Computed values

| Compound | Case | Functional | Remark | Result |
|---|---|---|---|---|
| a-InGaZnO (In:Ga:Zn = 4:2:3) | Zn atom (bonded to 4 O; 2.40 Å from the defect) at interstitial H (charge +1; as a hydroxyl; nearest metals Zn at 2.4 Å, Zn at 2.5 Å, Zn at 2.6 Å, In at 2.8 Å and In at 3.6 Å) | HSE06 on r2SCAN geometries | such values missed their lab check; a learned potential made the glass; includes a lasting rearrangement of the glass | C_Q (e²qQ/h) of ⁶⁷Zn 23.1 MHz |
| amorphous InGaZnO4 cooled from the melt at 270 K/ps | Zn atom (bonded to 4 O; 3.19 Å from the defect) (the lower in coupling of 2 such) at an O vacancy holding two H (charge +2; as one H on metal and a hydroxyl; the missing O was bonded to 3 Zn; nearest metals Zn at 1.8 Å, Zn at 2.2 Å, Zn at 2.5 Å, Zn at 3.2 Å and In at 3.7 Å) | LAK on r2SCAN geometries | such values missed their lab check; a learned potential made the glass | C_Q (e²qQ/h) of ⁶⁷Zn 17.0 MHz |
| amorphous oxide of Ga and Zn in the atomic ratio 1:1 | Zn atom (bonded to 4 O; 3.17 Å from the defect) at an O vacancy holding one H (charge -1; as H on metal; the missing O was bonded to 3 Ga; nearest metals Ga at 1.8 Å, Ga at 1.9 Å, Ga at 2.3 Å, Zn at 3.1 Å and Zn at 3.2 Å) | DFT-r2SCAN | such values missed their lab check; a learned potential made the glass; metals trap two of the electrons, and in HSE06 such forms are almost never as stable as charge +1 | C_Q (e²qQ/h) of ⁶⁷Zn -21.7 MHz; asymmetry parameter of the nuclear quadrupole interaction 0.74 |
| a-InGaZnO (In:Ga:Zn = 2:1:1) | Zn atom (bonded to 4 O; 3.96 Å from the defect) at an O vacancy (charge +2; the missing O was bonded to 4 In; nearest metals In at 2.1 Å, In at 2.2 Å, In at 2.6 Å, In at 2.9 Å and In at 3.5 Å) | HSE06 on r2SCAN geometries | such values missed their lab check; a learned potential made the glass; the sign means little, as η is near 1 | C_Q (e²qQ/h) of ⁶⁷Zn -16.6 MHz |
| a-InGaZnO (In:Ga:Zn = 1:3:6) | Zn atom (bonded to 4 O; 2.46 Å from the defect) at interstitial H (charge -1; as a hydroxyl; nearest metals Ga at 2.4 Å, Zn at 2.5 Å, Zn at 2.6 Å, Zn at 2.7 Å and Ga at 2.9 Å) | LAK on r2SCAN geometries | such values missed their lab check; a learned potential made the glass; metals trap two of the electrons, and in HSE06 such forms are almost never as stable as charge +1; includes a lasting rearrangement of the glass | C_Q (e²qQ/h) of ⁶⁷Zn 21.1 MHz |
| a-InGaZnO (In:Ga:Zn = 5:1:6) | Zn atom (bonded to 4 O; 3.36 Å from the defect) at an O vacancy (charge +2; the missing O was bonded to 2 In and 2 Zn; nearest metals Zn at 2.0 Å, Zn at 2.4 Å, In at 2.4 Å, In at 2.7 Å and Zn at 3.0 Å) | DFT-r2SCAN | such values missed their lab check; a learned potential made the glass | C_Q (e²qQ/h) of ⁶⁷Zn 21.8 MHz; asymmetry parameter of the nuclear quadrupole interaction 0.63 |
| a-InGaZnO (In:Ga:Zn = 1:2:1) | Zn atom (bonded to 4 O at 1.93 to 2.10 Å), defect-free, quenched sample 3 | LAK on r2SCAN geometries | such values missed their lab check; a learned potential made the glass | C_Q (e²qQ/h) of ⁶⁷Zn 21.5 MHz |
| amorphous oxide of In and Zn in the atomic ratio 1:1 | Zn atom (bonded to 4 O at 1.89 to 2.08 Å) (the higher in coupling of 2 such), defect-free, quenched sample 2 | LAK on r2SCAN geometries | such values missed their lab check; a learned potential made the glass | C_Q (e²qQ/h) of ⁶⁷Zn 34.3 MHz |
| amorphous oxide of Ga and Zn in the atomic ratio 1:5 | Zn atom (bonded to 4 O; 2.92 Å from the defect) at an O vacancy holding two H (charge +2; as one H on metal and a hydroxyl; the missing O was bonded to 4 Zn; nearest metals Zn at 2.1 Å, Zn at 2.2 Å, Zn at 2.3 Å, Zn at 2.8 Å and Zn at 3.7 Å) | HSE06 on r2SCAN geometries | such values missed their lab check; a learned potential made the glass; the sign means little, as η is near 1 | C_Q (e²qQ/h) of ⁶⁷Zn -5.8 MHz |
| a-InGaZnO (In:Ga:Zn = 1:1:4) | Zn atom (bonded to 5 O at 1.94 to 2.46 Å), defect-free, quenched sample 4 | LAK on r2SCAN geometries | such values missed their lab check; a learned potential made the glass | C_Q (e²qQ/h) of ⁶⁷Zn -23.8 MHz |
| amorphous In-Zn oxide (In:Zn = 2:1) | Zn atom (bonded to 4 O at 1.92 to 2.05 Å), defect-free, quenched sample 1 | HSE06 on r2SCAN geometries | such values missed their lab check; a learned potential made the glass | C_Q (e²qQ/h) of ⁶⁷Zn -20.1 MHz |
| a-InGaZnO (In:Ga:Zn = 5:1:3) | Zn atom (with a share of the trapped electrons; neighbours O at 2.03, 2.03 and 2.07 Å; nearest metal In at 2.62 Å; 2.39 Å from the defect) at interstitial H (charge -1; as a hydroxyl; nearest metals Zn at 2.4 Å, In at 2.6 Å, Zn at 2.6 Å, In at 2.7 Å and Zn at 2.9 Å) | LAK on r2SCAN geometries | such values missed their lab check; a learned potential made the glass; it may ionize in a larger cell; metals trap two of the electrons, and in HSE06 such forms are almost never as stable as charge +1; includes a lasting rearrangement of the glass | C_Q (e²qQ/h) of ⁶⁷Zn 23.2 MHz; asymmetry parameter of the nuclear quadrupole interaction 0.42 |
| amorphous oxide of Ga and Zn in the atomic ratio 1:2 | Zn atom (bonded to 4 O; 3.92 Å from the defect) at an O vacancy holding two H (charge 0; as two H on metals; the missing O was bonded to 2 Ga and 1 Zn; nearest metals Ga at 1.8 Å, Zn at 2.0 Å, Zn at 2.5 Å, Zn at 2.6 Å and Zn at 3.5 Å) | DFT-r2SCAN | such values missed their lab check; a learned potential made the glass; includes a lasting rearrangement of the glass; the sign means little, as η is near 1 | C_Q (e²qQ/h) of ⁶⁷Zn -22.1 MHz; asymmetry parameter of the nuclear quadrupole interaction 0.94 |
| amorphous In-Ga-Zn oxide (In:Ga:Zn = 1:1:2) | Zn atom (bonded to 5 O; 3.51 Å from the defect) at an O vacancy holding two H (charge +2; as one H on metal and a hydroxyl; the missing O was bonded to 2 In and 2 Zn; nearest metals Zn at 1.8 Å, In at 2.1 Å, In at 2.4 Å, Zn at 3.0 Å and Ga at 3.4 Å) | LAK on r2SCAN geometries | such values missed their lab check; a learned potential made the glass | C_Q (e²qQ/h) of ⁶⁷Zn 14.0 MHz |
| amorphous oxide of In and Zn in the atomic ratio 1:3 | Zn atom (bonded to 3 O and 1 H; to 4 O without the defect; 1.65 Å from the defect) at an O vacancy holding two H (charge 0; as two H on metals; the missing O was bonded to 1 In and 3 Zn; nearest metals Zn at 2.1 Å, Zn at 2.1 Å, Zn at 2.3 Å, In at 2.3 Å and Zn at 3.2 Å) | DFT-r2SCAN | such values missed their lab check; a learned potential made the glass | C_Q (e²qQ/h) of ⁶⁷Zn 11.2 MHz; asymmetry parameter of the nuclear quadrupole interaction 0.38 |
| a-InGaZnO (In:Ga:Zn = 3:1:2) | Zn atom (neighbours O at 1.92, 1.93, 2.01 and 2.07 Å; nearest metal Ga at 3.07 Å; 2.28 Å from the defect) at interstitial H (charge +1; as a hydroxyl; nearest metals Zn at 2.3 Å, Ga at 2.4 Å, Zn at 2.7 Å, In at 2.8 Å and Ga at 2.9 Å) | LAK on r2SCAN geometries | such values missed their lab check; a learned potential made the glass | C_Q (e²qQ/h) of ⁶⁷Zn -26.5 MHz; asymmetry parameter of the nuclear quadrupole interaction 0.56 |
| amorphous oxide of In and Zn in the atomic ratio 1:2 | Zn atom (bonded to 4 O at 1.94 to 2.03 Å) (the lower in coupling of 2 such), defect-free, quenched sample 2 | r2SCAN with semicore states | such values missed their lab check; a learned potential made the glass | C_Q (e²qQ/h) of ⁶⁷Zn -13.1 MHz |
| a-InGaZnO (In:Ga:Zn = 10:1:1) | Zn atom (bonded to 4 O; 2.83 Å from the defect) at an O vacancy holding one H (charge -1; as H on metal; the missing O was bonded to 3 In; nearest metals Ga at 1.6 Å, In at 2.1 Å, In at 2.1 Å, In at 2.2 Å and In at 3.9 Å) | DFT-r2SCAN | such values missed their lab check; a learned potential made the glass; it may ionize in a larger cell; metals trap two of the electrons, and in HSE06 such forms are almost never as stable as charge +1 | C_Q (e²qQ/h) of ⁶⁷Zn 22.5 MHz; asymmetry parameter of the nuclear quadrupole interaction 0.20 |
| a-InGaZnO (In:Ga:Zn = 2:2:1) | Zn atom (bonded to 4 O at 1.82 to 2.24 Å), defect-free, quenched sample 8 | LAK on r2SCAN geometries | such values missed their lab check; a learned potential made the glass | C_Q (e²qQ/h) of ⁶⁷Zn -45.0 MHz |
| amorphous In-Zn oxide (In:Zn = 5:1) | Zn atom (bonded to 5 O; 3.44 Å from the defect) at interstitial H (charge -1; as a hydroxyl; nearest metals Zn at 2.1 Å, In at 2.5 Å, In at 2.5 Å, In at 2.6 Å and In at 3.2 Å) | DFT-r2SCAN | such values missed their lab check; a learned potential made the glass; it may ionize in a larger cell; metals trap two of the electrons, and in HSE06 such forms are almost never as stable as charge +1 | C_Q (e²qQ/h) of ⁶⁷Zn -19.3 MHz; asymmetry parameter of the nuclear quadrupole interaction 0.59 |
| a-InGaZnO (In:Ga:Zn = 2:1:2) | Zn atom (bonded to 4 O; 3.40 Å from the defect) at an O vacancy (charge 0; the missing O was bonded to 1 In and 2 Ga; nearest metals Ga at 1.2 Å, In at 1.9 Å, Ga at 2.1 Å, Ga at 3.3 Å and Zn at 3.4 Å) | HSE06 on r2SCAN geometries | such values missed their lab check; a learned potential made the glass; it may ionize in a larger cell | C_Q (e²qQ/h) of ⁶⁷Zn -24.3 MHz |